Computed values

Formula & Space group & System & Theory & Remark & ΔEf [eV] \\
\hline
KVS2O8 & R-3, No. 148 & neutral sulfur self-interstitial, 36 atoms per supercell, pure elements as reference & SOGGA & doubtful: it includes the strain energy of another functional's geometry & 3.2 \\